Within PBE0@PBE, InGaCdO4 (space group R3m) is found to have a calculated band gap E$_g$ of 2.90 eV.

Within DFT (PBEsol), a (11-20)-oriented rhombohedral Pb$_5$Se$_4$Te surface (space group R-3m) (slab thickness = 6.5 Å) is found to have a calculated band gap E$_g$ of 0.00 eV.

a (10-11)-oriented rhombohedral As$_3$P surface (space group R-3m) (slab thickness = 10.8 Å) was studied in DFT (PBEsol), where its calculated band gap E$_g$ equals 0.00 eV.

orthorhombic In$_3$P$_2$As (space group Imm2) was studied in HSE06 hybrid DFT, where its calculated band gap E$_g$ equals 0.90 eV.